DFT results

[LDA] ErMg2Hg3 (space group P-3m1, #164), (10-10) surface plane: surface energy = 1.03 J/m²
[HSE06] CaPbSe2 (space group P4/mmm, #123): assured complexity factor of the holes in HSE06 = 1.6, assured density-of-states mass of the holes in HSE06 = 0.11 mₑ, complexity factor of the electrons in HSE06 = 1.7, electron mass in HSE06, in the lightest direction = 0.07 mₑ, electron mass in HSE06, in the heaviest direction = 0.08 mₑ, least vertical distance from the electrons' band to the next, near its edge, in HSE06 = 1.27 eV
[Boltzmann equation in the hybrid HSE06] Zn2SiS2 (space group Imm2), temperature: 300: mean lattice thermal conductivity at 300 K by the Boltzmann equation in HSE06 = 11.43 W/(m K), lattice thermal conductivity in its worst direction at 300 K by the Boltzmann equation in HSE06 = 9.85 W/(m K), ratio of the best direction's lattice thermal conductivity to the worst's at 300 K by the Boltzmann equation in HSE06 = 1.26, mean width of the phonons, as a share of their frequency, at 300 K by the Boltzmann equation in HSE06 = 1.65 %, share of the lattice thermal conductivity that is tunnelling between modes at 300 K by the Boltzmann equation in HSE06 = 1.45 %
[phonons alone in r2SCAN, at 300 K] Y2Cu3Zn8Al6 (space group R-3m): mean free path of electrons at 300 K in r2SCAN = 13.8 nm
[r²SCAN] Cu5CoGa2S8 (space group I-4m2, #119), wavelength: 555, thickness: 200: yellowness b* = 6, chroma C* = 10, share of sunlight that a flat surface absorbs = 65 %, transmittance of daylight through a film 200 nm thick = 3 %, width of the hyperbolic range of photon energy = 0.00 eV, contrast of the reflectance between polarisations at 555 nm = 1 points
[r²SCAN] K2YScO4 (space group R-3m, #166): volume = 14.8 Å³ per atom
[r2SCAN+rVV10 with independent particles and HSE06's gap, at 589 nm] Zn5O8H8Br6 (space group P-1, #2): birefringence at 589 nm, if that lies below the direct gap = 2.245, refractive index at 589 nm, if that lies below the direct gap = 2.70
[Boltzmann equation in r2SCAN, with Mg's mass set to 9] MgGeN2 (space group I-42d, #122), temperature: 300, mass of: Mg, mass: 9.0: share of the lattice thermal conductivity that is tunnelling between modes at 300 K by the Boltzmann equation in r2SCAN, with one element's mass changed = 0.37 %, share of the heat-carrying phonons' scattering that is by four-phonon collisions at 300 K by the Boltzmann equation in r2SCAN, with one element's mass changed = 1.4 %, free path beyond which half of the heat is carried at 300 K by the Boltzmann equation in r2SCAN, with one element's mass changed = 220.3 nm, lattice thermal conductivity along a at 300 K by the Boltzmann equation in r2SCAN, with one element's mass changed = 68.68 W/(m K), lattice thermal conductivity along b at 300 K by the Boltzmann equation in r2SCAN, with one element's mass changed = 68.68 W/(m K), lattice thermal conductivity along c at 300 K by the Boltzmann equation in r2SCAN, with one element's mass changed = 82.70 W/(m K)
[PBE0] LuSc3O6 (space group Ia-3, #206): calculated band gap = 6.27 eV
[r²SCAN] LiCaPbInSe4 (space group Imma, #74), (110) surface plane: surface energy = 0.29 J/m²
[r²SCAN] LiCu2 (space group Fd-3m, #227), spin-orbit: if heavy: logarithmic mean energy of the phonons that couple in r2SCAN, with any correction for spin-orbit coupling = 15.1 meV, product of λ and the phonons' mean square energy in r2SCAN, with any correction for spin-orbit coupling = 110 meV²
[an optimally tuned hybrid (PBE-based, with a spin-orbit correction)] monoclinic Ga2S3 (space group Cc): calculated excess of the least direct gap over the band gap, by the optimally tuned hybrid = 0.00 eV